Simulation summary

ordered PtGeTe0.5S0.5 (P2_1, monoclinic) by DFT-PBEsol (remark: doubtful) -> static dielectric constant 32.7
Ba2SrRuSe6 (R-3) by AM05 (remark: doubtful: it includes the strain energy of another functional's geometry) -> formation energy -1.02 eV/atom
In2Ga3Sb5 (Imm2) by DFT-PBEsol -> θD from elastic constants 226.0 K
Ta3TiMo2 (P4/mmm, tetragonal) by DFT-PBEsol -> room-temperature resistivity 23.5 μΩ cm
ordered NaBr0.2I0.8 (I4/mmm, tetragonal) by mBEEF -> hole effective mass mh* harmonically averaged over directions 1.152 m_e
VRu3 (Pm-3m, cubic) by DFT-PBEsol -> bulk modulus B 306 GPa
In2GaAsP2 (Cm, monoclinic) by PET-OMat-S (machine-learned potential) -> formation energy -0.01 eV/atom
ordered GaAs0.5Sb0.5 (P-4m2, tetragonal), biaxially strained by +1.5% in the (001) plane by DFT-PBEsol -> mean atomic volume 25.9 Å^3/atom
ScLiO2 (P6_3/mmc, hexagonal) by rigid-ion Morse (force field) -> mean atomic volume 12.9 Å^3/atom
Pd4Ga (Cmmm, orthorhombic), at the lattice parameters of Pd4Si by TM -> calculated band gap Eg 0.00 eV
SrMg5Sb4 (P-3m1, trigonal) by DFT-PBEsol -> hole effective mass mh* harmonically averaged over directions 0.189 m_e, G_VRH 20.76 GPa, VRH Young's modulus 53.63 GPa, elastic constant C11 74.74 GPa, elastic constant C12 35.35 GPa
BaIrTe (P-6m2) by DFT (LDA) (remark: without LO-TO splitting) -> highest phonon wavenumber at q = 0 (without LO–TO splitting) 202 1/cm
layered hexagonal MgMoN2, uniaxially strained by +2% along [0001] by DD-r2SCANH -> calculated band gap Eg 1.46 eV
BaAs2P (C2/m, monoclinic) by DFT-PBEsol (remark: without LO-TO splitting) -> highest phonon wavenumber at q = 0 (without LO–TO splitting) 421 1/cm
CaLaPt (Cmcm, orthorhombic) by SevenNet-l3i5 (machine-learned potential) -> G_VRH 11.69 GPa, VRH Young's modulus 31.88 GPa, Poisson's ratio (Hill) 0.364, polycrystalline longitudinal sound velocity 2.863 km s⁻¹, vt (polycrystal) 1.324 km s⁻¹, θD from elastic constants 141.2 K
ordered Sn0.25Ge0.5Si0.25O2 (P-4, tetragonal) by TASK (remark: doubtful) -> hole effective mass mh* harmonically averaged over directions 4.872 m_e
Mg3WN3 (Cmcm) by DFT (LDA) -> mean atomic volume 11.1 Å^3/atom
ordered In0.25Ga0.25Al0.5P (Amm2, orthorhombic) by DFT-PBEsol -> mean atomic volume 21.5 Å^3/atom
PdCu2 (C2/m), at 8 GPa by optPBE-vdW -> density of states within about 0.2 eV of the Fermi energy 0.323 states/eV per atom
BaIr2As2 (I4/mmm, tetragonal) by DFT-r2SCAN -> out-of-plane (c-axis) ρλ product 14.57 10⁻¹⁶ Ω m²
Cu5InAl4 (P4/mmm) by DFT-r2SCAN -> density of states within about 0.2 eV of the Fermi energy 0.260 states/eV per atom
Pt2CoIn (P4/mmm), on the lattice of Pt2AuIn by DFT-HSE06 -> density of states within about 0.2 eV of the Fermi energy 0.348 states/eV per atom, spin polarisation of the electronic states near the Fermi level -39.00 %, maximum atom-resolved spin moment 2.156 μB
CuAuSn (P4_2/mmc, tetragonal) by DFT-PBEsol -> density of states within about 0.4 eV of the Fermi energy 0.382 states/eV per atom, maximum phonon frequency at Γ (simulation cell) 208.2 1/cm
Cd4HgS5 (I-4) by DFT-r2SCAN -> lowest q = 0 optical phonon frequency ν_opt (minus sign if imaginary) 40.64 1/cm, lattice thermal conductivity at 300 K, averaged over x, y and z 2.536 W/(m K), lattice thermal conductivity perpendicular to the c axis at 300 K 2.663 W/(m K), direction-averaged lattice contribution to the thermal conductivity at 300 K with every element isotopically pure 2.570 W/(m K)